Calculated properties

formula & space group & method & result \\
\hline
BaMg$_{2}$IrZn & P4/mmm, tetragonal & r²SCAN & Re ε$_{r}$ at 633 nm wavelength 8.5; ε$_{2}$ at 633 nm 8.6 \\
Sr$_{2}$Co$_{2}$As$_{2}$N & C2/m, monoclinic & r²SCAN & average Bader volume of Sr 18.2 Å3; average Bader volume of Co 13.2 Å3; average Bader volume of As 27.6 Å3; average Bader volume of N 14.3 Å3 \\